Calculated properties

With r²SCAN, we obtain for NbVN [P4/nmm] an E_f of -1.0 eV/atom.
With LAK, we obtain for CrMnAl [No. 107] an E_f of 0.3 eV/atom.
Calculations on BaAgSb [No. 194] with SevenNet-0+D3(BJ) (machine-learned potential) yield an E_f of -0.8 eV/atom.
Calculations on ZrNbMo [No. 107] with HSE (remark: doubtful: it includes the strain energy of another functional's geometry) yield an E_f of 0.0 eV/atom.
With RPA@r²SCAN, we obtain for CaNiRuSi2 [No. 119] an E_f of -0.6 eV/atom.
With DFT-LDA, we obtain for Hf3ZrNb2N6 [No. 187] (remark: doubtful: it includes the strain energy of another functional's geometry) an E_f of -2.1 eV/atom.
With PET-OMAD-S (machine-learned potential), we obtain for CaBeSbH [P3m1] an E_f of -0.6 eV/atom.
Calculations on TlGaSe2 (thallium gallium diselenide) [No. 31] with DFT-LDA yield an E_f of -0.3 eV/atom.
Calculations on Zr4In2CO [No. 164] with HSE yield an E_f of -1.1 eV/atom.
Calculations on ZrNbTa2Ge2 [No. 99] with TM yield an E_f of -0.6 eV/atom.
With MACE-MPA-0 (machine-learned potential), we obtain for Rh4Ni2AlIn5 [No. 139] an E_f of -0.4 eV/atom.
In the lab, BP (phase not stated) shows a formation enthalpy of -27.6 kcal/mol (298 K, crystalline, fluorine bomb calorimetry). With HSE, we obtain for BP [P63/mmc] (remark: doubtful: it includes the strain energy of another functional's geometry) an E_f of 0.9 eV/atom.
With PET-MAD-S 1.6+D3(BJ) (machine-learned potential), we obtain for YLuGa2Te6 [No. 8] an E_f of -1.0 eV/atom.
Calculations on Ti5Zn [No. 123] with rSCAN (remark: doubtful: it includes the strain energy of another functional's geometry) yield an E_f of -0.1 eV/atom.
Calculations on GaAl3P2Sb2 [R3m] with r²SCAN+SOC yield an E_f of -0.4 eV/atom.
Calculations on Li4Rh4PbSi3 [No. 107] with PET-MAD-S 1.6 (machine-learned potential) yield an E_f of -0.6 eV/atom.
With PET-OMat-S (machine-learned potential), we obtain for ordered GaP0.6Sb0.4 [No. 160] an E_f of -0.2 eV/atom.
Calculations on Ta3CN2 [Amm2] with LAK (remark: doubtful: it includes the strain energy of another functional's geometry) yield an E_f of -1.0 eV/atom.
Calculations on Ga4AlNAs4 [No. 160] with r²SCAN yield an E_f of -0.4 eV/atom.
Calculations on Li3CuCl4 [No. 121] with GGA-PBEsol yield an E_f of -1.5 eV/atom.
Calculations on Li2TlAlSe4 [No. 82] with vdW-DF-C09 yield an E_f of -0.9 eV/atom.
With r²SCAN, we obtain for TiMo3 [No. 225] an E_f of -0.1 eV/atom.
Calculations on Sr4As2N [No. 139] with PET-OMat-S (machine-learned potential) yield an E_f of -0.9 eV/atom.
Calculations on LuY2Cu [P4/mmm] with r²SCAN yield an E_f of -0.1 eV/atom.
Calculations on CsAuF5 [No. 12] with MS1 (remark: doubtful: it includes the strain energy of another functional's geometry) yield an E_f of -1.6 eV/atom.
Calculations on Pb2PtSeS2 [No. 15] with HSE yield an E_f of -0.3 eV/atom.
In experiments on PbSe (Fm-3m), the formation enthalpy is -24.6 kcal/mol (298 K). Calculations on PbSe (lead selenide) [No. 139] with PET-OMAD-S (machine-learned potential) (remark: doubtful: it includes the strain energy of another functional's geometry) yield an E_f of -0.5 eV/atom.
With HSE, we obtain for CdHg6Te7 [No. 160] an E_f of -0.3 eV/atom.
With r²SCAN, we obtain for TiWGe2Si2 [No. 22] an E_f of -0.2 eV/atom.
Calculations on BaSr2In4O9 [No. 155] with MACE-MPA-0+D3(BJ) (machine-learned potential) yield an E_f of -2.2 eV/atom.
With r²SCAN-L, we obtain for ordered AlAs0.4Sb0.6 [No. 160] an E_f of -0.4 eV/atom.
With HSE, we obtain for BaCu2O4 [No. 88] (remark: doubtful: it includes the strain energy of another functional's geometry) an E_f of -1.1 eV/atom.